Simulation summary

rhombohedral ordered Sn$_{0.5}$Ge$_{2.5}$N$_{4}$ (space group R$\bar{3}$m) / HSE06@PBE / theoretical direct gap E$_{g}$,dir 2.166 eV
orthorhombic TaNb$_{5}$As$_{2}$P$_{4}$ (space group Imm2) / SCAN / average DOS within approximately ±0.4 eV of the Fermi level 0.229 states/eV per atom
Hf2 Na1 O6 Sc1 (space group Pmm2), on the lattice of NaLuHf2O6 / GGA-PBEsol (remark: doubtful) / m$_{h}$* (harmonic average over directions) 1.769 m_0
orthorhombic Fe$_{2}$GaO$_{4}$ (space group Imma) / PBE+U / formation energy per atom -1.84 eV atom⁻¹